{"compound": "MnCo₂Al", "space_group": "Fm-3m", "system": "Cu_Co, dopant: Cu, 25%", "method": "mBEEF", "density of states within about 0.4 eV of the Fermi level [states/eV per atom]": 0.340, "spin polarisation near the Fermi level [%]": 38.53, "net spin moment of the cell [μB]": 9.958, "largest spin moment on one atom [μB]": 3.318}
{"compound": "Hf4Cu4Ge2Si2Bi3Sb", "space_group": "Fmm2", "method": "LDA+SOC", "density of states within about 0.4 eV of the Fermi level [states/eV per atom]": 0.274}
{"compound": "La₆PtSe₅", "space_group": "C2/m", "system": "V_Se⁰ (site 3 of 3), 36-atom simulation cell", "method": "r²SCAN", "density of states within about 0.4 eV of the Fermi level [states/eV per atom]": 0.678}
{"compound": "L12 TiPt₃", "space_group": "Pm-3m", "method": "OFR2", "density of states within about 0.4 eV of the Fermi level [states/eV per atom]": 0.713}
{"compound": "LaAg2Zn", "space_group": "R-3m", "system": "neutral Zn-on-La antisite, 32-atom cell", "method": "r²SCAN+D3(BJ)", "density of states within about 0.4 eV of the Fermi level [states/eV per atom]": 0.550}
{"compound": "AgFe₂GaTe₄", "space_group": "I-42m", "system": "Cu_Fe, 1 in every 8 substituted", "method": "PBEsol", "remark": "doubtful: the moment doesn't fit the electron count, so bands are partly filled on this k-mesh", "density of states within about 0.4 eV of the Fermi level [states/eV per atom]": 0.653, "spin polarisation near the Fermi level [%]": -6.90, "net spin moment of the cell [μB]": 3.827, "largest spin moment on one atom [μB]": 2.936}
{"compound": "HfNb2Ti3C6", "space_group": "C2/m", "system": "Cl substituting for C (site 2 of 2), 1 in 18", "method": "r²SCAN", "density of states within about 0.4 eV of the Fermi level [states/eV per atom]": 0.267}
{"compound": "Ca2Ru3CoGe4", "space_group": "P-4m2", "method": "LDA", "density of states within about 0.4 eV of the Fermi level [states/eV per atom]": 0.579}
{"compound": "Ti2Si", "space_group": "I4/mcm", "method": "PBEsol", "density of states within about 0.4 eV of the Fermi level [states/eV per atom]": 0.654}
{"compound": "ZnPbTi4N2", "space_group": "P-6m2", "system": "In substituting for Ti (site 2 of 2), 1 in 16", "method": "HISS", "density of states within about 0.4 eV of the Fermi level [states/eV per atom]": 0.384}
{"compound": "Cr₃Pt₃Au₂", "space_group": "Cmmm", "method": "r²SCAN", "remark": "not the ground state", "density of states within about 0.4 eV of the Fermi level [states/eV per atom]": 0.715, "spin polarisation near the Fermi level [%]": 59.97, "shear modulus (Hill average) [GPa]": 57.10, "Young's modulus (Hill average) [GPa]": 154.3, "largest spin moment on one atom [μB]": 3.643, "Poisson's ratio (Hill average)": 0.351}
{"compound": "Zr₆AlGaP", "space_group": "P-6", "method": "optB88-vdW", "density of states within about 0.4 eV of the Fermi level [states/eV per atom]": 0.976}